{"formula": "shorted parallel-plate capacitor made of (0001)-oriented WZ Al0.67Sc0.33N and (111)-oriented, titanium-terminated TiN electrodes", "case": "8 cation planes thick, ordered alloy with zigzag chains of the rarer cation, rock-salt TiN strained to fit the film, abrupt single-domain model, with 1/3 N removed for each outermost cation at its top interface, polarized away from the top interface", "xc": "RPBE on r²SCAN+rVV10 geometries", "remark": "not checked against measurements; the electrode is strained by up to 5.6%; includes any change in the interface's reconstruction", "energy change from the stoichiometric interface (relative to N2 at 0 K, uncorrected) [eV per N removed]": 2.44}
{"formula": "lanthanum disilicide", "sg": "I4_1/amd", "case": "interstitial oxygen atom", "xc": "RPBE", "remark": "not checked against measurements", "formation energy relative to that of O's most stable site (extreme La-rich limit, where a native defect costs no energy) [eV]": 0.13, "formation energy relative to that of O's most stable site (extreme Si-rich limit, where a native defect costs no energy) [eV]": 0.00, "formation energy relative to that of O's most stable site (chemical potentials midway between their two extremes) [eV]": 0.00}
{"formula": "dissociative electron capture by gaseous IrOF3 to give IrF3 + O⁻", "xc": "PBE0-D3(BJ)//ωB97X-D3(BJ)", "remark": "not checked against measurements", "thermochemical threshold energy at 0 K [eV]": 2.49}
{"formula": "clean anatase TiO2(101) surface", "case": "N atom (in C2H6N; bonded to 2 C, and to Ti of the surface) of the adsorbed product of the step Hf(NMe2)4 → Hf(NMe2)3* + NMe2*, coverage 0.86 per nm²", "xc": "r²SCAN ΔSCF on r²SCAN+rVV10 geometries", "remark": "not checked against measurements; the product may have lower forms", "core-level N 1s binding-energy shift (relative to N bonded to 2 C and Hf in gaseous Hf(NMe2)4) [eV]": -0.10, "initial-state part of the N 1s shift (relative to N bonded to 2 C and Hf in gaseous Hf(NMe2)4) [eV]": 1.56, "final-state (screening) part of the N 1s shift (relative to N bonded to 2 C and Hf in gaseous Hf(NMe2)4) [eV]": -1.66}
{"formula": "amorphous In-Ga-Zn oxide (In:Ga:Zn = 5:1:6)", "case": "Zn atom (bonded to 4 O; 3.44 Å from the defect) at an O vacancy (charge +2; the missing O was bonded to 2 In and 1 Ga; nearest metals In at 2.2 Å, Ga at 2.5 Å, Zn at 3.2 Å, Zn at 3.3 Å and In at 3.3 Å)", "xc": "HSE06 on r²SCAN geometries", "remark": "such values missed their lab check; a learned potential made the glass; includes a lasting rearrangement of the glass", "quadrupole coupling C_Q of ⁶⁷Zn [MHz]": -20.8}
{"formula": "copper dialuminide", "sg": "I4/mcm", "case": "interstitial C-C pair, θ phase structure, 96-site supercell, 5.16 Å apart, sharing no host neighbours, each C beside 4 Al", "xc": "r2SCAN", "remark": "not checked against measurements; may not be converged with the k-mesh", "binding energy (positive if they attract) [eV]": -0.017}
{"formula": "decomposition of surface-bound CH2C(O)CHNCH2O to surface-bound CH2NCHC(CH2)O and oxygen adatom on Cu(111)", "xc": "rev-vdW-DF2", "remark": "this method missed its lab check", "activation barrier from the adsorbed reactant [eV]": 0.84}
{"formula": "amorphous SiO2 with 4.1 OH/nm²", "case": "reaction O-H* + MoO2Cl2 → O-MoO2Cl* + HCl at a full inhibitor layer of trimethoxy(phenyl)silane (bound by SiPh(OMe)3 + H* → SiC8H11O2* + CH4O; 2.1 per nm²), less one molecule per cell,, 1.45 nm² cell, gas at 10 Pa", "xc": "transition-state theory on ωB97M-V//r²SCAN+rVV10", "remark": "not checked against measurements; one patch of a glass that a learned potential made; the reference layer relaxed to a lower form; the slab has a lower form; with estimated vibrations", "Arrhenius activation energy of the reaction from the adsorbed state (400 °C) [eV]": 0.88, "log10 of the rate constant of the reaction from the adsorbed state in s⁻¹ (400 °C)": 6.6, "log10 of the reverse rate constant in s⁻¹ (400 °C)": 10.0, "Arrhenius activation energy of desorption of the gaseous product (400 °C) [eV]": 0.35, "log10 of the rate constant of desorption of the gaseous product in s⁻¹ (400 °C)": 12.9, "log10 of the reaction probability per collision (400 °C)": -3.6}
{"formula": "lone yttrium adatom on suspended monolayer graphene with a single C vacancy whose 3 bordering atoms are all nitrogen substitutionals", "xc": "RPBE on r²SCAN+rVV10 geometries", "remark": "the same calculation in r2SCAN+rVV10 missed its lab check", "binding energy (at its deepest site, against the free atom, positive if bound) [eV]": 5.34, "energy relative to an adatom on the pristine sheet (at its deepest site) [eV]": -4.39}
{"formula": "fluorinated β-Ga2O3(010) with 11.6 F/nm²", "case": "reaction Ga* + NMe3(g) → Ga(NMe3)* at a top Ga atom (originally bonded to 3 F and 2 O), 1.37 nm² cell", "xc": "RPBE//r²SCAN+rVV10", "remark": "not checked against measurements; the surface is metastable, as it has a lower form", "reaction energy of the ligand's uptake [eV]": -0.60}
{"formula": "indium cluster containing 3 atoms, supported on cobalt(0001)", "case": "lowest flat-lying form", "xc": "RPBE", "shortest In-In distance within the cluster [Å]": 3.23, "shortest distance to a surface Co atom [Å]": 2.71, "net Bader charge on the cluster [e]": 0.77, "net Hirshfeld spin moment on the cluster [μB]": 0.3, "adhesion energy against the free cluster frozen in this shape (positive if bound) [eV]": 4.97}
{"formula": "SiSiSi adsorbed on Rh(111)", "xc": "r²SCAN+rVV10//rev-vdW-DF2", "remark": "the same calculation in rev-vdW-DF2 missed its lab check; an adsorbate's atoms are at most weakly bonded to each other; the slab's lower magnetic state isn't used", "formation energy (against SiH4(g) and H2(g)) [eV]": -4.34}